DFT results

oxygen vacancy with an added hydrogen atom near the interface of monoclinic HfO$_2$(001) deposited on amorphous SiO$_2$, 0.6 Å deep in a-SiO$_2$, measured from interface 1 | HSE06 (remark: one site in one model; shallow levels aren't counted; the passivant doesn't stay bonded at the defect; a nearby site is lower; a lower state of another sort isn't counted; includes a wider rearrangement of the stack; its rebonding leaves an atom further out short of a bond) | lowest-energy charge state with the Fermi level at the valence-band maximum of monoclinic HfO$_2$: 3 e | lowest-formation-energy charge state for E$_F$ at the conduction band edge of m-HfO$_2$: -1 e